Calculated properties

Crystal  Space group  Functional  Density [g/cm³]  Energy above competing phases [meV/atom]  Cohesive energy [eV/atom]  States at Fermi level [per eV per atom]
Cl₅Cs₂Pd  P4/mmm  r²SCAN  3.41  -11  3.05  0.07